Calculated properties

crystal  symmetry  system  functional  density of states N(E) averaged over approximately EF ± 0.2 eV [states/eV per atom]
CaRuAsF  P4/nmm, tetragonal  -  rev-vdW-DF2  0.242
PtCu2  P-3m1  (10-10) surface, 9.2 Å film  r2SCAN+D3(BJ)-ATM+SOC  0.490